compound; space group; system; theory; result
As4GeSTe6; P-3m1, no. 164; -; r²SCAN+rVV10; hole mass (harmonic mean over directions) 0.227 m_e
CaCu2Ga2Sc; P-3m1, no. 164; -; GGA-PBEsol; "elastic constant C33 102.1 GPa; elastic constant C44 32.42 GPa; Poisson's ratio (Hill average) 0.231; longitudinal speed of sound in a polycrystal 4.992 km/s; transverse speed of sound in a polycrystal 2.955 km/s; elastic Debye temperature 371.6 K"
BaCdO2; P3121, no. 152; -; optPBE-vdW; energy of formation -2.00 eV per atom
Al4N3P; P3m1, no. 156; at 9 GPa; r²SCAN; "lattice constant a 3.214 Å; lattice constant c 10.59 Å; density 3.170 g/cm³; mean distance to the nearest neighbour 1.916 Å; shortest distance from Al to its first shell of neighbours 1.870 Å; longest distance from Al to its first shell of neighbours 1.926 Å"